W$_{4}$VN$_{5}$ [No. 187] | DFT (PBEsol) (remark: without LO-TO splitting) | highest phonon wavenumber at q = 0 (without LO–TO splitting): 595 cm-1
SrHgSn [No. 186], uniaxial strain ε = +1% along [0001] | PET-MAD-S 1.6 (machine-learned potential) (remark: without LO-TO splitting) | highest phonon wavenumber at q = 0 (without LO–TO splitting): 132 cm-1
Ca2Rh2Hg [Immm], on the lattice of Ca2Rh2Zn | PET-OMAD-S (machine-learned potential) (remark: without LO-TO splitting) | highest phonon wavenumber at q = 0 (without LO–TO splitting): 257 cm-1
RbSrRhF$_{6}$ [No. 149] | HISS (remark: without LO-TO splitting) | highest phonon wavenumber at q = 0 (without LO–TO splitting): 545 cm-1